Relaxed structures from a DFT study of these cases:
- a layer of atomic O on the Cu(100) surface; 5.1 O atoms/nm²
- subsurface interstitial O under the Cu(100) surface
- inward diffusion of O at the Cu(100) surface
- outward diffusion of O at the Cu(100) surface
- the transition state for diffusion of O into the Cu(100) surface

They can include metastable forms, forms that only their symmetry keeps from distorting, and reference structures, such as a clean host or a free molecule. Many lattices were held, and may come from another functional. Learned potentials proposed many of the starting structures, and made any amorphous part.

A slab (63 Cu and 3 O atoms), relaxed in rev-vdW-DF2 with the first 18 atoms held:
66
Lattice="7.6515 0 0 0 7.6515 0 0 0 24.3" pbc="T T F"
Cu 1.275 1.275 5.5
Cu 3.826 1.275 5.5
Cu 6.376 1.275 5.5
Cu 1.275 3.826 5.5
Cu 3.826 3.826 5.5
Cu 6.376 3.826 5.5
Cu 1.275 6.376 5.5
Cu 3.826 6.376 5.5
Cu 6.376 6.376 5.5
Cu 0 0 7.303
Cu 2.55 0 7.303
Cu 5.101 0 7.303
Cu 0 2.55 7.303
Cu 2.55 2.55 7.303
Cu 5.101 2.55 7.303
Cu 0 5.101 7.303
Cu 2.55 5.101 7.303
Cu 5.101 5.101 7.303
Cu 1.276 1.276 9.114
Cu 3.825 1.275 9.114
Cu 6.376 1.275 9.115
Cu 1.275 3.825 9.114
Cu 3.826 3.826 9.115
Cu 6.377 3.826 9.114
Cu 1.275 6.376 9.115
Cu 3.826 6.377 9.114
Cu 6.376 6.376 9.114
Cu 0 0 10.917
Cu 5.103 0.002 10.931
Cu 7.65 2.549 10.931
Cu 2.552 2.552 10.93
Cu 5.101 2.55 10.916
Cu 0.002 5.103 10.931
Cu 2.55 5.101 10.916
Cu 5.1 5.1 10.93
Cu 2.549 7.65 10.931
Cu 1.281 1.281 12.739
Cu 3.819 1.27 12.74
Cu 6.375 1.276 12.739
Cu 1.27 3.819 12.74
Cu 3.826 3.826 12.74
Cu 6.381 3.833 12.74
Cu 1.276 6.375 12.739
Cu 3.833 6.381 12.74
Cu 6.371 6.37 12.739
Cu 0 0 14.482
Cu 5.101 2.551 14.484
Cu 2.551 5.101 14.484
Cu 5.107 0.007 14.573
Cu 7.644 2.545 14.573
Cu 2.555 2.555 14.572
Cu 0.007 5.107 14.573
Cu 5.097 5.097 14.572
Cu 2.545 7.644 14.573
Cu 1.289 1.289 16.317
Cu 3.809 1.262 16.318
Cu 1.262 3.809 16.318
Cu 6.39 3.843 16.318
Cu 3.843 6.39 16.318
Cu 6.363 6.362 16.317
Cu 6.376 1.276 16.575
Cu 3.826 3.826 16.585
Cu 1.276 6.376 16.578
O 0 0 17.173
O 5.101 2.55 17.173
O 2.551 5.101 17.173

A slab (63 Cu and 3 O atoms), relaxed in rev-vdW-DF2 with the first 18 atoms held:
66
Lattice="7.6515 0 0 0 7.6515 0 0 0 24.3" pbc="T T F"
Cu 1.275 1.275 5.5
Cu 3.826 1.275 5.5
Cu 6.376 1.275 5.5
Cu 1.275 3.826 5.5
Cu 3.826 3.826 5.5
Cu 6.376 3.826 5.5
Cu 1.275 6.376 5.5
Cu 3.826 6.376 5.5
Cu 6.376 6.376 5.5
Cu 0 0 7.303
Cu 2.55 0 7.303
Cu 5.101 0 7.303
Cu 0 2.55 7.303
Cu 2.55 2.55 7.303
Cu 5.101 2.55 7.303
Cu 0 5.101 7.303
Cu 2.55 5.101 7.303
Cu 5.101 5.101 7.303
Cu 1.276 1.276 9.114
Cu 3.826 1.276 9.115
Cu 6.376 1.276 9.116
Cu 1.276 3.826 9.117
Cu 3.826 3.826 9.115
Cu 6.375 3.826 9.115
Cu 1.276 6.376 9.114
Cu 3.826 6.376 9.117
Cu 6.376 6.376 9.114
Cu 5.102 0 10.917
Cu 7.65 0.002 10.931
Cu 5.103 2.549 10.932
Cu 0 2.55 10.917
Cu 2.549 2.552 10.932
Cu 0.002 5.1 10.932
Cu 2.55 5.101 10.916
Cu 5.1 5.103 10.932
Cu 2.552 7.65 10.932
Cu 1.281 1.27 12.743
Cu 3.82 1.281 12.742
Cu 6.376 1.276 12.741
Cu 1.276 3.826 12.74
Cu 3.832 3.82 12.742
Cu 6.37 3.832 12.742
Cu 1.27 6.381 12.742
Cu 3.826 6.375 12.74
Cu 6.382 6.371 12.742
Cu 5.101 0 14.492
Cu 0 2.551 14.492
Cu 2.551 5.1 14.493
Cu 7.645 0.006 14.579
Cu 5.109 2.543 14.579
Cu 2.544 2.556 14.578
Cu 0.007 5.096 14.578
Cu 5.095 5.108 14.579
Cu 2.556 7.644 14.579
Cu 1.288 1.259 16.326
Cu 3.806 1.289 16.325
Cu 3.845 3.807 16.326
Cu 6.363 3.846 16.325
Cu 1.262 6.389 16.326
Cu 6.391 6.364 16.325
Cu 6.372 1.28 16.594
Cu 1.279 3.823 16.586
Cu 3.827 6.374 16.597
O 5.099 0.002 17.178
O -0.001 2.553 17.177
O 2.554 5.097 17.178

A slab (63 Cu and 3 O atoms), relaxed in rev-vdW-DF2 with the first 18 atoms held:
66
Lattice="7.6515 0 0 0 7.6515 0 0 0 24.3" pbc="T T F"
Cu 1.275 1.275 5.5
Cu 3.826 1.275 5.5
Cu 6.376 1.275 5.5
Cu 1.275 3.826 5.5
Cu 3.826 3.826 5.5
Cu 6.376 3.826 5.5
Cu 1.275 6.376 5.5
Cu 3.826 6.376 5.5
Cu 6.376 6.376 5.5
Cu 0 0 7.303
Cu 2.55 0 7.303
Cu 5.101 0 7.303
Cu 0 2.55 7.303
Cu 2.55 2.55 7.303
Cu 5.101 2.55 7.303
Cu 0 5.101 7.303
Cu 2.55 5.101 7.303
Cu 5.101 5.101 7.303
Cu 1.274 1.275 9.111
Cu 3.827 1.275 9.111
Cu 6.376 1.274 9.111
Cu 1.275 3.827 9.116
Cu 3.826 3.827 9.116
Cu 6.376 3.828 9.11
Cu 1.275 6.374 9.113
Cu 3.826 6.374 9.113
Cu 6.376 6.374 9.116
Cu 2.55 0.001 10.913
Cu -0.001 2.549 10.924
Cu 5.102 2.55 10.923
Cu 2.55 2.554 10.919
Cu 0.001 5.097 10.924
Cu 2.551 5.098 10.936
Cu 5.101 5.097 10.924
Cu 5.103 7.65 10.923
Cu 7.65 7.65 10.924
Cu 1.277 1.274 12.725
Cu 3.825 1.274 12.725
Cu 6.376 1.28 12.735
Cu 1.268 3.829 12.749
Cu 3.836 3.829 12.749
Cu 6.376 3.812 12.742
Cu 1.281 6.381 12.733
Cu 3.819 6.381 12.734
Cu 6.376 6.354 12.733
Cu 2.551 2.542 14.491
Cu 0 5.102 14.549
Cu 2.55 5.128 14.547
Cu 5.101 5.102 14.55
Cu 5.104 7.649 14.491
Cu 7.649 7.65 14.491
Cu 2.549 0.057 14.567
Cu 0.021 2.5 14.571
Cu 5.083 2.5 14.572
Cu 6.377 3.788 16.241
Cu 1.241 3.878 16.303
Cu 3.861 3.879 16.302
Cu 1.305 6.359 16.309
Cu 3.791 6.361 16.309
Cu 6.377 1.274 16.369
Cu 6.374 6.284 16.393
Cu 1.271 1.333 16.673
Cu 3.836 1.335 16.685
O 2.552 2.67 17.175
O 0.112 7.591 17.156
O 4.988 7.589 17.159

A slab (63 Cu and 3 O atoms), relaxed in rev-vdW-DF2 with the first 18 atoms held:
66
Lattice="7.6515 0 0 0 7.6515 0 0 0 24.3" pbc="T T F"
Cu 1.275 1.275 5.5
Cu 3.826 1.275 5.5
Cu 6.376 1.275 5.5
Cu 1.275 3.826 5.5
Cu 3.826 3.826 5.5
Cu 6.376 3.826 5.5
Cu 1.275 6.376 5.5
Cu 3.826 6.376 5.5
Cu 6.376 6.376 5.5
Cu 0 0 7.303
Cu 2.55 0 7.303
Cu 5.101 0 7.303
Cu 0 2.55 7.303
Cu 2.55 2.55 7.303
Cu 5.101 2.55 7.303
Cu 0 5.101 7.303
Cu 2.55 5.101 7.303
Cu 5.101 5.101 7.303
Cu 1.275 1.275 9.111
Cu 3.828 1.275 9.11
Cu 6.374 1.275 9.116
Cu 1.276 3.824 9.111
Cu 3.827 3.825 9.116
Cu 6.374 3.826 9.113
Cu 1.275 6.378 9.111
Cu 3.827 6.376 9.117
Cu 6.374 6.376 9.113
Cu 2.55 0.001 10.924
Cu 7.651 0.002 10.924
Cu 2.55 2.549 10.923
Cu 7.65 2.549 10.923
Cu 5.097 2.551 10.924
Cu 0.001 5.102 10.913
Cu 2.554 5.101 10.919
Cu 5.098 5.101 10.936
Cu 5.097 7.65 10.925
Cu 1.28 1.276 12.735
Cu 3.812 1.275 12.742
Cu 6.354 1.276 12.733
Cu 1.275 3.827 12.725
Cu 3.829 3.815 12.749
Cu 6.381 3.833 12.734
Cu 1.275 6.374 12.725
Cu 3.829 6.384 12.749
Cu 6.381 6.37 12.733
Cu 5.102 0 14.549
Cu 7.65 0.003 14.491
Cu 7.65 2.549 14.491
Cu 5.103 2.55 14.55
Cu 2.543 5.1 14.491
Cu 5.129 5.102 14.547
Cu 2.5 2.568 14.572
Cu 0.057 5.103 14.567
Cu 2.5 7.629 14.572
Cu 3.788 1.274 16.241
Cu 3.879 3.79 16.302
Cu 6.362 3.861 16.309
Cu 6.36 6.348 16.309
Cu 3.879 6.409 16.303
Cu 1.275 1.275 16.369
Cu 6.284 1.278 16.393
Cu 1.336 3.815 16.682
Cu 1.334 6.381 16.682
O 7.588 2.664 17.159
O 2.671 5.098 17.175
O 7.593 7.541 17.157

A slab (63 Cu and 3 O atoms), relaxed in rev-vdW-DF2 with the first 18 atoms held:
66
Lattice="7.6515 0 0 0 7.6515 0 0 0 24.3" pbc="T T F"
Cu 1.275 1.275 5.5
Cu 3.826 1.275 5.5
Cu 6.376 1.275 5.5
Cu 1.275 3.826 5.5
Cu 3.826 3.826 5.5
Cu 6.376 3.826 5.5
Cu 1.275 6.376 5.5
Cu 3.826 6.376 5.5
Cu 6.376 6.376 5.5
Cu 0 0 7.303
Cu 2.55 0 7.303
Cu 5.101 0 7.303
Cu 0 2.55 7.303
Cu 2.55 2.55 7.303
Cu 5.101 2.55 7.303
Cu 0 5.101 7.303
Cu 2.55 5.101 7.303
Cu 5.101 5.101 7.303
Cu 1.275 1.278 9.118
Cu 3.826 1.276 9.112
Cu 6.375 1.277 9.119
Cu 1.272 3.823 9.113
Cu 3.827 3.824 9.114
Cu 6.375 3.826 9.112
Cu 1.274 6.377 9.115
Cu 3.829 6.379 9.113
Cu 6.373 6.376 9.118
Cu 0 0 10.931
Cu 2.553 0.006 10.921
Cu 0.003 2.559 10.937
Cu 2.554 2.555 10.934
Cu 5.092 2.559 10.924
Cu 2.556 5.096 10.919
Cu 5.097 5.098 10.934
Cu 7.645 5.099 10.921
Cu 5.092 7.649 10.937
Cu 1.294 1.288 12.747
Cu 6.358 1.294 12.669
Cu 1.28 3.835 12.74
Cu 1.293 6.359 12.708
Cu 3.816 6.371 12.74
Cu 6.363 6.357 12.747
Cu 3.805 1.286 12.763
Cu 3.83 3.821 12.773
Cu 6.366 3.846 12.763
Cu 2.544 5.108 14.521
Cu 0.127 7.524 14.491
Cu 2.53 2.561 14.627
Cu 0.078 2.707 14.617
Cu 0.023 5.135 14.608
Cu 5.09 5.121 14.627
Cu 2.516 7.628 14.608
Cu 4.944 7.573 14.618
O 6.418 1.233 14.704
Cu 4.999 2.652 14.694
Cu 1.186 1.347 16.411
Cu 3.699 1.267 16.401
Cu 1.288 3.865 16.425
Cu 6.385 3.951 16.401
Cu 3.786 6.363 16.425
Cu 6.304 6.464 16.411
Cu 3.869 3.782 16.549
Cu 1.208 6.444 16.804
Cu 6.117 1.534 16.872
O 7.521 0.13 17.219
O 2.539 5.112 17.273

A slab (63 Cu and 3 O atoms), relaxed in rev-vdW-DF2 with the first 18 atoms held:
66
Lattice="7.6515 0 0 0 7.6515 0 0 0 24.3" pbc="T T F"
Cu 1.275 1.275 5.5
Cu 3.826 1.275 5.5
Cu 6.376 1.275 5.5
Cu 1.275 3.826 5.5
Cu 3.826 3.826 5.5
Cu 6.376 3.826 5.5
Cu 1.275 6.376 5.5
Cu 3.826 6.376 5.5
Cu 6.376 6.376 5.5
Cu 0 0 7.303
Cu 2.55 0 7.303
Cu 5.101 0 7.303
Cu 0 2.55 7.303
Cu 2.55 2.55 7.303
Cu 5.101 2.55 7.303
Cu 0 5.101 7.303
Cu 2.55 5.101 7.303
Cu 5.101 5.101 7.303
Cu 1.276 1.276 9.118
Cu 3.816 1.286 9.114
Cu 6.384 1.287 9.114
Cu 1.276 3.825 9.116
Cu 3.828 3.823 9.12
Cu 6.375 3.825 9.116
Cu 1.276 6.377 9.117
Cu 3.818 6.368 9.116
Cu 6.385 6.368 9.113
Cu 5.107 0.001 10.82
Cu 0.014 0.005 10.944
Cu 2.533 0.001 10.939
Cu 0.011 2.564 10.937
Cu 2.538 2.565 10.943
Cu 5.101 2.566 10.944
Cu 0.014 5.093 10.933
Cu 2.54 5.084 10.932
Cu 5.105 5.083 10.948
O 5.097 0.022 12.847
Cu 1.272 1.285 12.799
Cu 3.687 1.394 12.806
Cu 6.49 1.424 12.831
Cu 1.276 3.823 12.796
Cu 3.839 3.816 12.82
Cu 6.39 3.838 12.801
Cu 3.713 6.259 12.773
Cu 6.491 6.258 12.8
Cu 1.276 6.371 12.794
Cu 0.011 0.009 14.59
Cu 2.548 5.078 14.595
Cu 0.032 2.583 14.688
Cu 2.523 2.551 14.682
Cu 5.105 2.572 14.685
Cu 0.053 5.13 14.686
Cu 5.117 5.095 14.675
Cu 2.49 7.606 14.689
Cu 5.07 7.613 14.837
Cu 3.783 1.288 16.402
Cu 6.402 3.844 16.402
Cu 1.27 1.299 16.472
Cu 6.335 1.344 16.491
Cu 1.29 3.82 16.471
Cu 3.88 3.774 16.494
Cu 3.833 6.356 16.487
Cu 6.393 6.356 16.476
Cu 1.285 6.379 16.907
O 7.615 0.044 17.302
O 2.601 5.063 17.33

A slab (63 Cu and 3 O atoms), relaxed in rev-vdW-DF2 with the first 18 atoms held:
66
Lattice="7.6515 0 0 0 7.6515 0 0 0 24.3" pbc="T T F"
Cu 1.275 1.275 5.5
Cu 3.826 1.275 5.5
Cu 6.376 1.275 5.5
Cu 1.275 3.826 5.5
Cu 3.826 3.826 5.5
Cu 6.376 3.826 5.5
Cu 1.275 6.376 5.5
Cu 3.826 6.376 5.5
Cu 6.376 6.376 5.5
Cu 0 0 7.303
Cu 2.55 0 7.303
Cu 5.101 0 7.303
Cu 0 2.55 7.303
Cu 2.55 2.55 7.303
Cu 5.101 2.55 7.303
Cu 0 5.101 7.303
Cu 2.55 5.101 7.303
Cu 5.101 5.101 7.303
Cu 1.28 1.283 9.121
Cu 3.826 1.275 9.114
Cu 6.371 1.281 9.12
Cu 1.273 3.823 9.116
Cu 3.828 3.823 9.116
Cu 6.377 3.826 9.114
Cu 1.28 6.371 9.119
Cu 3.829 6.379 9.116
Cu 6.368 6.371 9.121
Cu 2.561 0.003 10.931
Cu 5.096 0.006 10.944
Cu 7.65 0.002 10.869
Cu 2.566 2.568 10.939
Cu 5.09 2.561 10.931
Cu 7.646 2.556 10.944
Cu 2.568 5.084 10.926
Cu 5.084 5.085 10.939
Cu 7.648 5.09 10.931
Cu 1.379 1.38 12.746
Cu 1.375 6.276 12.721
Cu 6.271 6.272 12.747
Cu 3.824 1.278 12.794
Cu 6.268 1.384 12.786
Cu 1.265 3.825 12.789
Cu 3.834 3.818 12.802
Cu 6.374 3.827 12.794
Cu 3.827 6.386 12.789
O 0.002 7.649 13.173
Cu 2.55 5.101 14.567
Cu 0.018 2.585 14.68
Cu 2.544 2.574 14.654
Cu 5.082 2.569 14.653
Cu 0.01 5.094 14.653
Cu 5.078 5.107 14.654
Cu 2.557 7.641 14.653
Cu 5.066 7.634 14.68
Cu 0.031 7.62 15.044
Cu 3.809 1.279 16.38
Cu 6.373 3.843 16.38
Cu 1.37 1.408 16.531
Cu 6.242 1.41 16.526
Cu 3.868 3.784 16.477
Cu 1.272 3.851 16.455
Cu 6.243 6.281 16.532
Cu 3.801 6.379 16.455
Cu 1.295 6.356 16.936
O 7.608 0.043 17.085
O 2.593 5.059 17.342

A slab (63 Cu and 3 O atoms), relaxed in rev-vdW-DF2 with the first 18 atoms held:
66
Lattice="7.6515 0 0 0 7.6515 0 0 0 24.3" pbc="T T F"
Cu 1.275 1.275 5.5
Cu 3.826 1.275 5.5
Cu 6.376 1.275 5.5
Cu 1.275 3.826 5.5
Cu 3.826 3.826 5.5
Cu 6.376 3.826 5.5
Cu 1.275 6.376 5.5
Cu 3.826 6.376 5.5
Cu 6.376 6.376 5.5
Cu 0 0 7.303
Cu 2.55 0 7.303
Cu 5.101 0 7.303
Cu 0 2.55 7.303
Cu 2.55 2.55 7.303
Cu 5.101 2.55 7.303
Cu 0 5.101 7.303
Cu 2.55 5.101 7.303
Cu 5.101 5.101 7.303
Cu 1.277 1.277 9.117
Cu 3.817 1.267 9.114
Cu 6.384 1.267 9.117
Cu 1.275 3.821 9.117
Cu 3.818 3.833 9.117
Cu 6.385 3.834 9.114
Cu 1.276 6.375 9.112
Cu 3.831 6.377 9.117
Cu 6.374 6.374 9.117
Cu 5.102 2.549 10.828
Cu 0.016 2.547 10.948
Cu 2.538 2.549 10.948
Cu 0.014 5.111 10.931
Cu 2.54 5.112 10.926
Cu 5.102 5.114 10.948
Cu 0.015 7.636 10.929
Cu 2.541 7.637 10.931
Cu 5.104 7.635 10.948
Cu 3.703 1.146 12.802
Cu 6.498 1.153 12.799
Cu 1.28 1.272 12.797
Cu 1.276 3.823 12.796
Cu 3.707 3.943 12.797
Cu 6.505 3.948 12.801
Cu 1.279 6.372 12.781
Cu 3.828 6.375 12.796
Cu 6.379 6.371 12.797
O 5.102 2.549 12.86
Cu 2.535 5.115 14.601
Cu 0.023 7.627 14.599
Cu 2.523 2.539 14.676
Cu 0.038 2.551 14.675
Cu 0.047 5.138 14.676
Cu 5.112 5.127 14.675
Cu 2.512 7.603 14.676
Cu 5.099 7.611 14.675
Cu 5.107 2.542 14.843
Cu 3.784 1.222 16.402
Cu 6.427 3.865 16.402
Cu 1.273 1.287 16.476
Cu 6.345 1.305 16.507
Cu 1.287 3.801 16.476
Cu 3.868 3.782 16.507
Cu 3.85 6.362 16.476
Cu 6.364 6.376 16.476
Cu 1.282 6.37 16.692
O 7.617 0.033 17.309
O 2.595 5.055 17.309

A slab (63 Cu and 3 O atoms), relaxed in rev-vdW-DF2 with the first 18 atoms held:
66
Lattice="7.6515 0 0 0 7.6515 0 0 0 24.3" pbc="T T F"
Cu 1.275 1.275 5.5
Cu 3.826 1.275 5.5
Cu 6.376 1.275 5.5
Cu 1.275 3.826 5.5
Cu 3.826 3.826 5.5
Cu 6.376 3.826 5.5
Cu 1.275 6.376 5.5
Cu 3.826 6.376 5.5
Cu 6.376 6.376 5.5
Cu 0 0 7.303
Cu 2.55 0 7.303
Cu 5.101 0 7.303
Cu 0 2.55 7.303
Cu 2.55 2.55 7.303
Cu 5.101 2.55 7.303
Cu 0 5.101 7.303
Cu 2.55 5.101 7.303
Cu 5.101 5.101 7.303
Cu 1.276 1.275 9.117
Cu 3.825 1.273 9.112
Cu 6.375 1.276 9.116
Cu 1.276 3.825 9.117
Cu 3.827 3.824 9.116
Cu 6.378 3.826 9.112
Cu 1.276 6.376 9.12
Cu 3.827 6.375 9.117
Cu 6.376 6.376 9.117
Cu 2.558 0.006 10.932
Cu 5.103 0.002 10.927
Cu 7.641 0.009 10.934
Cu 2.555 2.549 10.926
Cu 5.103 2.548 10.926
Cu 7.649 2.547 10.926
Cu 2.561 5.089 10.934
Cu 5.101 5.095 10.925
Cu 7.645 5.093 10.93
Cu 1.281 1.288 12.735
Cu 1.274 3.802 12.734
Cu 1.277 6.372 12.668
Cu 3.847 6.374 12.734
Cu 6.36 6.369 12.733
Cu 3.838 1.282 12.753
Cu 6.356 1.296 12.765
Cu 3.851 3.798 12.764
Cu 6.369 3.812 12.752
Cu 2.613 0.052 14.524
Cu 7.588 0.056 14.474
Cu 2.618 5.03 14.474
Cu 7.597 5.041 14.527
Cu 2.538 2.541 14.615
Cu 5.105 2.548 14.627
Cu 0.021 2.554 14.616
Cu 5.11 5.113 14.613
Cu 5.097 7.632 14.615
O 1.283 6.373 15.118
Cu 3.825 1.271 16.343
Cu 6.38 3.826 16.345
Cu 1.27 1.275 16.436
Cu 6.345 1.307 16.435
Cu 1.288 3.81 16.442
Cu 3.866 3.787 16.44
Cu 3.834 6.363 16.434
Cu 6.367 6.381 16.44
O 7.596 0.05 17.327
O 2.608 5.043 17.327
Cu 1.272 6.366 17.353

A slab (63 Cu and 3 O atoms), relaxed in rev-vdW-DF2 with the first 18 atoms held:
66
Lattice="7.6515 0 0 0 7.6515 0 0 0 24.3" pbc="T T F"
Cu 1.275 1.275 5.5
Cu 3.826 1.275 5.5
Cu 6.376 1.275 5.5
Cu 1.275 3.826 5.5
Cu 3.826 3.826 5.5
Cu 6.376 3.826 5.5
Cu 1.275 6.376 5.5
Cu 3.826 6.376 5.5
Cu 6.376 6.376 5.5
Cu 0 0 7.303
Cu 2.55 0 7.303
Cu 5.101 0 7.303
Cu 0 2.55 7.303
Cu 2.55 2.55 7.303
Cu 5.101 2.55 7.303
Cu 0 5.101 7.303
Cu 2.55 5.101 7.303
Cu 5.101 5.101 7.303
Cu 1.275 1.276 9.113
Cu 3.828 1.276 9.117
Cu 6.376 1.275 9.116
Cu 1.276 3.825 9.112
Cu 3.827 3.824 9.117
Cu 6.375 3.823 9.113
Cu 1.275 6.375 9.113
Cu 3.828 6.374 9.113
Cu 6.376 6.375 9.111
Cu 0 0.001 10.921
Cu 2.553 0 10.917
Cu 0.001 2.546 10.926
Cu 2.552 2.549 10.928
Cu 5.102 2.547 10.922
Cu 0 5.098 10.917
Cu 2.554 5.098 10.92
Cu 5.101 5.099 10.926
Cu 5.104 7.649 10.929
Cu 1.283 1.274 12.738
Cu 3.828 1.272 12.741
Cu 6.372 1.277 12.743
Cu 1.273 3.819 12.729
Cu 3.835 3.816 12.743
Cu 6.374 3.818 12.735
Cu 1.282 6.377 12.718
Cu 3.831 6.377 12.738
Cu 6.375 6.366 12.729
Cu 0.013 5.105 14.5
Cu 2.538 5.11 14.489
Cu 0.018 7.631 14.491
Cu 0.007 2.551 14.555
Cu 2.528 2.565 14.552
Cu 5.11 2.553 14.562
Cu 5.11 5.1 14.557
Cu 2.534 7.626 14.554
Cu 5.124 7.62 14.553
Cu 3.851 1.291 16.244
Cu 6.346 1.248 16.341
Cu 1.347 1.305 16.327
Cu 3.804 3.785 16.341
Cu 3.864 6.437 16.328
Cu 6.293 3.737 16.358
Cu 1.267 3.833 16.367
Cu 6.39 6.36 16.368
Cu 1.364 6.455 16.967
O 0.064 0.181 17.213
O 7.487 4.927 17.19
O 2.741 5.155 17.217

A slab (63 Cu and 3 O atoms), relaxed in rev-vdW-DF2 with the first 18 atoms held:
66
Lattice="7.6515 0 0 0 7.6515 0 0 0 24.3" pbc="T T F"
Cu 1.275 1.275 5.5
Cu 3.826 1.275 5.5
Cu 6.376 1.275 5.5
Cu 1.275 3.826 5.5
Cu 3.826 3.826 5.5
Cu 6.376 3.826 5.5
Cu 1.275 6.376 5.5
Cu 3.826 6.376 5.5
Cu 6.376 6.376 5.5
Cu 0 0 7.303
Cu 2.55 0 7.303
Cu 5.101 0 7.303
Cu 0 2.55 7.303
Cu 2.55 2.55 7.303
Cu 5.101 2.55 7.303
Cu 0 5.101 7.303
Cu 2.55 5.101 7.303
Cu 5.101 5.101 7.303
Cu 1.267 1.272 9.118
Cu 3.823 1.277 9.118
Cu 6.382 1.271 9.12
Cu 1.268 3.815 9.116
Cu 3.827 3.826 9.121
Cu 6.388 3.817 9.113
Cu 1.265 6.379 9.104
Cu 3.824 6.384 9.106
Cu 6.386 6.382 9.102
Cu 2.533 2.542 10.924
Cu 5.123 2.541 10.912
Cu 0.002 5.092 10.946
Cu 2.511 5.122 10.882
Cu 5.15 5.137 10.872
Cu 2.52 7.64 10.916
Cu 5.119 7.645 10.925
Cu 0 2.527 10.969
Cu 7.642 7.631 10.957
Cu 3.875 4.044 12.538
Cu 3.821 1.102 12.671
Cu 1.25 1.232 12.806
Cu 6.363 1.254 12.819
Cu 1.245 3.801 12.785
Cu 6.4 3.811 12.792
Cu 1.266 6.347 12.786
Cu 6.361 6.344 12.791
Cu 3.815 6.387 12.78
O 3.716 2.646 13.751
Cu 2.542 5.034 14.544
Cu 5.139 5.062 14.644
Cu 7.612 7.627 14.573
Cu 7.615 2.529 14.681
Cu 0.044 5.099 14.659
Cu 2.462 7.514 14.708
Cu 5.074 7.551 14.676
Cu 5.201 2.416 14.89
Cu 2.325 2.391 14.953
Cu 6.396 3.82 16.438
Cu 3.83 6.25 16.418
Cu 3.769 1.103 16.486
Cu 1.226 3.803 16.533
Cu 6.373 6.304 16.459
Cu 1.163 1.185 16.577
Cu 6.316 1.223 16.587
Cu 3.891 3.68 16.603
Cu 1.27 6.312 16.991
O 2.601 4.985 17.33
O 7.56 7.583 17.424

A slab (63 Cu and 3 O atoms), relaxed in rev-vdW-DF2 with the first 18 atoms held:
66
Lattice="7.6515 0 0 0 7.6515 0 0 0 24.3" pbc="T T F"
Cu 1.275 1.275 5.5
Cu 3.826 1.275 5.5
Cu 6.376 1.275 5.5
Cu 1.275 3.826 5.5
Cu 3.826 3.826 5.5
Cu 6.376 3.826 5.5
Cu 1.275 6.376 5.5
Cu 3.826 6.376 5.5
Cu 6.376 6.376 5.5
Cu 0 0 7.303
Cu 2.55 0 7.303
Cu 5.101 0 7.303
Cu 0 2.55 7.303
Cu 2.55 2.55 7.303
Cu 5.101 2.55 7.303
Cu 0 5.101 7.303
Cu 2.55 5.101 7.303
Cu 5.101 5.101 7.303
Cu 1.279 1.28 9.113
Cu 3.827 1.278 9.113
Cu 6.374 1.279 9.114
Cu 1.276 3.824 9.12
Cu 3.827 3.825 9.119
Cu 6.376 3.826 9.113
Cu 1.277 6.376 9.116
Cu 3.828 6.376 9.119
Cu 6.373 6.373 9.113
Cu 2.556 0.006 10.921
Cu 5.105 0.007 10.933
Cu 7.644 0.009 10.917
Cu 2.549 2.546 10.942
Cu 5.11 2.544 10.926
Cu 7.647 2.548 10.934
Cu 2.551 5.104 10.934
Cu 5.109 5.105 10.939
Cu 7.648 5.098 10.921
Cu 1.27 1.27 12.739
Cu 1.255 3.816 12.746
Cu 3.846 3.811 12.679
Cu 1.257 6.399 12.708
Cu 3.841 6.399 12.747
Cu 6.386 6.385 12.74
Cu 3.836 1.261 12.763
Cu 6.374 1.281 12.772
Cu 6.394 3.82 12.764
Cu 0.007 0.001 14.522
Cu 2.429 5.229 14.48
Cu 2.467 2.406 14.608
Cu 0.02 2.548 14.626
Cu 0.036 5.132 14.607
Cu 5.252 5.193 14.61
Cu 2.529 7.622 14.609
Cu 5.112 7.641 14.626
Cu 5.204 2.458 14.681
O 3.784 3.872 14.735
Cu 3.815 1.169 16.394
Cu 1.264 1.253 16.426
Cu 1.36 3.768 16.41
Cu 6.494 3.849 16.395
Cu 3.893 6.3 16.413
Cu 6.409 6.398 16.426
Cu 6.329 1.334 16.548
Cu 1.337 6.328 16.79
Cu 4.079 3.589 16.874
O 2.669 4.991 17.224
O 0.007 0.004 17.266
